Relaxed structures from a DFT study of an N dangling bond (backed by two Si) near the interface of Si3N4 on Si(001)

They can include metastable forms and reference structures, such as a clean host or a free molecule. Learned potentials proposed many of the starting structures, and made any amorphous part.

A reaction's end (H19N72Si163, charge +1), relaxed in r2SCAN:
254
Lattice="11.5491 0 0 0 11.5491 0 0.5542 0.4135 28.1478" pbc="T T T"
N 6.894 3.529 0.038
Si 6.566 8.92 0.012
N 11.453 4.998 0.138
H 0.08 5.993 0.231
N 6.589 10.615 0.155
N 4.044 3.861 0.46
N 4.168 0.18 0.606
Si 9.734 0.421 0.812
Si 9.722 8.458 0.949
Si 9.962 4.518 0.984
Si 2.511 3.41 1.121
Si 5.636 3.777 1.188
Si 2.806 7.715 1.304
Si 2.558 11.499 1.252
Si 5.662 11.372 1.43
Si 5.195 7.789 1.468
Si 9.974 2.341 2.252
Si 2.134 5.654 2.34
Si 9.767 6.377 2.383
Si 5.878 5.795 2.479
Si 9.628 10.164 2.514
Si 6.003 1.902 2.575
Si 2.153 9.605 2.599
Si 2.268 1.797 2.727
Si 5.712 9.605 2.925
Si 8.034 2.147 3.739
Si 0.19 6.033 3.691
Si 0.209 2.128 3.81
Si 7.863 6.04 3.758
Si 0.092 9.871 3.78
Si 3.974 5.761 3.878
Si 7.802 9.837 3.962
Si 4.158 1.922 4.053
Si 3.841 9.732 4.219
Si 0.176 4.104 5.126
Si 7.921 4.076 5.121
Si 0.158 0.21 5.218
Si 7.889 0.259 5.24
Si 0.158 7.909 5.153
Si 7.847 7.87 5.249
Si 4.041 3.922 5.306
Si 3.954 7.682 5.322
Si 4.003 0.111 5.502
Si 9.819 4.052 6.523
Si 9.799 0.172 6.614
Si 2.061 4.024 6.571
Si 6.016 4.026 6.565
Si 2.017 7.844 6.612
Si 5.927 7.832 6.606
Si 9.799 7.851 6.559
Si 2.01 0.196 6.697
Si 6.007 0.179 6.693
Si 9.799 2.146 7.926
Si 9.799 5.943 7.946
Si 2.029 2.147 7.994
Si 5.965 2.141 7.986
Si 2.047 5.928 7.964
Si 5.952 5.923 7.968
Si 2.063 9.764 7.981
Si 5.963 9.751 7.982
Si 9.797 9.764 7.961
Si 7.896 2.149 9.322
Si 3.998 2.154 9.3
Si 7.875 5.947 9.319
Si 11.699 5.935 9.341
Si 3.997 5.958 9.293
Si 7.875 9.735 9.346
Si 4.011 9.768 9.312
Si 11.674 2.15 9.353
Si 11.705 9.741 9.356
Si 4.003 0.184 10.596
Si 7.874 0.182 10.605
Si 11.705 0.176 10.627
Si 3.98 4.069 10.683
Si 7.86 4.062 10.719
Si 11.702 4.061 10.743
Si 4 7.847 10.705
Si 7.856 7.82 10.744
Si 11.716 7.821 10.752
Si 5.933 0.225 11.925
Si 2.09 0.207 11.959
Si 5.896 4.09 12.046
Si 9.784 11.674 11.966
Si 2.095 4.084 12.1
Si 9.781 4.076 12.092
Si 2.106 7.833 12.129
Si 5.902 7.828 12.105
Si 9.782 7.786 12.113
Si 5.862 2.13 13.312
Si 9.788 2.062 13.265
Si 2.054 9.861 13.332
Si 5.96 9.871 13.276
Si 2.13 2.107 13.352
Si 9.777 9.767 13.354
Si 2.123 5.935 13.606
Si 5.862 5.916 13.563
Si 9.783 5.921 13.595
Si 7.833 2.028 14.531
Si 11.712 2.031 14.596
Si 4.03 10.029 14.575
Si 7.841 9.746 14.682
Si 11.688 9.788 14.717
Si 4.008 2.208 14.797
Si 7.79 5.848 14.925
Si 11.745 5.931 14.991
Si 4.008 5.931 15.122
Si 7.832 11.729 15.926
Si 4.097 8.227 15.971
Si 11.615 11.737 16.022
Si 4.003 0.29 16.123
Si 7.856 3.745 16.082
Si 11.702 3.8 16.097
Si 7.754 7.872 16.144
Si 11.809 7.99 16.244
Si 3.985 3.818 16.586
H 9.575 9.799 17.124
Si 9.661 0.692 17.294
Si 9.787 3.168 17.295
Si 9.714 8.315 17.319
Si 2.333 8.692 17.394
Si 6.012 11.712 17.412
Si 1.979 11.799 17.401
Si 5.885 8.534 17.463
Si 6.168 3.215 17.659
Si 1.794 3.323 17.736
N 6.057 10.136 18.179
N 2.089 10.259 18.252
N 6.261 1.554 18.48
N 1.623 1.651 18.473
N 2.735 7.44 18.532
N 5.627 7.374 18.72
H 6.36 6.675 18.809
N 9.802 4.007 18.881
N 6.655 4.331 18.945
N 1.317 4.537 18.935
H 11.552 7.171 18.882
H 6.755 10.092 18.932
N 3.989 5.101 19.403
Si 4.148 6.842 19.396
N 11.112 9.905 19.422
Si 9.911 11.166 19.411
Si 1.32 7.328 19.527
Si 9.808 8.721 19.629
Si 8.224 4.065 19.691
Si 11.326 4.252 19.776
Si 1.223 10.163 19.793
Si 0.791 1.376 20.055
N 8.742 10.085 20.143
N 10.677 0.886 20.2
Si 5.36 4.338 20.176
Si 6.432 1.7 20.254
Si 2.461 4.898 20.266
H 10.06 1.657 20.434
N 1.576 8.733 20.535
N 7.865 2.603 20.617
N 0.532 2.934 20.663
N 5.155 2.749 20.758
N 1.717 6.335 20.808
N 1.599 11.545 20.81
H 4.019 10.255 20.888
N 9.287 7.756 20.994
N 8.404 5.024 21.116
N 4.108 7.239 21.145
H 6.108 8.654 21.076
N 10.949 5.054 21.299
N 6.009 0.575 21.541
N 5.753 5.276 21.531
H 6.545 5.898 21.516
Si 2.532 7.745 21.517
Si 8.343 9.214 21.618
Si 9.591 6.147 21.713
N 3.113 4.41 21.812
N 6.62 9.221 21.752
N 3.999 10.412 21.897
Si 8.377 3.55 22.009
Si 11.282 3.472 22.062
Si 4.913 1.813 22.203
Si 4.273 5.796 22.197
Si 2.671 11.494 22.24
Si 5.708 10.576 22.322
N 3.193 1.599 22.372
N 9.843 2.693 22.374
H 11.587 8.726 22.476
H 11.044 11.531 22.816
Si 2.547 3.142 22.853
N 11.302 7.939 23.049
N 2.398 8.092 23.104
N 0.863 3.051 23.23
N 8.973 9.534 23.242
N 9.253 6.432 23.445
H 6.01 4.318 23.509
N 8.139 3.796 23.73
Si 9.821 8.079 23.841
N 2.12 10.844 23.814
N 10.909 11.501 23.826
N 8.245 0.933 23.889
N 5.447 2.007 23.879
Si 9.176 2.377 23.92
N 4.236 6.007 23.922
Si 1.111 7.423 23.939
N 6.069 10.802 24.033
N 1.395 5.79 24.107
Si 9.242 11.065 24.193
Si 2.69 9.243 24.312
N 3.122 3.553 24.398
H 4.414 7.831 24.389
Si 6.606 0.861 24.478
H 0.644 5.265 24.545
Si 8.42 5.325 24.541
Si 5.666 5.204 24.572
N 4.309 8.8 24.709
Si 2.888 5.252 24.769
Si 0.821 11.532 24.783
Si 0.491 2.744 24.852
N 6.995 6.187 25.01
N 10.339 2.478 25.097
Si 4.475 2.801 25.139
N 1.412 8.439 25.323
Si 5.579 9.721 25.309
N 1.333 1.473 25.541
N 10.114 8.385 25.561
N 11.985 4.079 25.919
N 5.22 4.173 25.866
N 8.821 10.811 25.869
N 9.177 4.864 26.044
N 6.601 0.989 26.225
N 11.902 10.713 26.162
Si 10.355 3.695 26.268
N 6.996 8.79 26.29
Si 11.673 9.032 26.257
Si 8.812 9.188 26.344
N 3.944 1.701 26.354
N 2.838 5.377 26.505
Si 6.679 6.985 26.528
N 4.792 10.542 26.562
Si 5.059 0.601 27.021
Si 2.324 1.699 26.952
H 4.055 10.005 27.002
Si 8.025 11.908 27.046
Si 4.492 5.18 27.093
N 5.179 6.679 27.096
Si 1.467 4.582 27.159
H 10.304 3.242 27.665
Si 8.619 5.082 27.692
N 7.876 6.585 27.693
Si 12.018 11.051 27.837
N 9.062 1.3 27.924
N 2.07 3.165 27.937
H 8.5 7.318 28.002
N 11.623 9.23 28.037
N 2.044 11.872 28.022
H 7.753 2.969 28.084
H 2.915 8.347 28.051
N 8.862 9.007 28.063
